Task: estimate the LAK on r2SCAN geometries result for an In atom (neighbours O at 2.02, 2.11, 2.14, 2.24 and 2.26 Å; nearest metal Zn at 3.11 Å; 3.12 Å from the defect) at an O vacancy holding two H (charge +1; as two H on metals; the missing O was bonded to 2 Ga and 2 Zn; nearest metals Ga at 1.8 Å, Zn at 2.1 Å, Ga at 2.7 Å, Zn at 3.0 Å and Zn at 3.6 Å) in low-density a-InGaZnO4 (ρ = 5.24 g/cm³) (remark: a learned potential made the glass; the structure isn't a minimum in HSE06; this form is never the stable one in HSE06).
Answer: s-like net spin within the atom's PAW radius -0.002 electrons, on-site p spin magnetisation within the PAW radius -0.002 electrons and d-orbital spin population in the atom's PAW sphere 0.000 electrons